r2SCAN gives Cu₃MgY₃ (space group Cmcm) an imaginary dielectric function ε2 (interband only) at 0.5 eV of 90, an imaginary dielectric function ε2 (interband only) at 0.75 eV of 56, an imaginary dielectric function ε2 (interband only) at 1 eV of 40, an imaginary dielectric function ε2 (interband only) at 1.25 eV of 30, an imaginary dielectric function ε2 (interband only) at 1.5 eV of 21 and an imaginary dielectric function ε2 (interband only) at 2 eV of 11.

r2SCAN gives CuIn₇La₂ (space group P4mm) an imaginary dielectric function ε2 (interband only) at 3 eV of 15 and an imaginary dielectric function ε2 (interband only) at 5 eV of 5.0.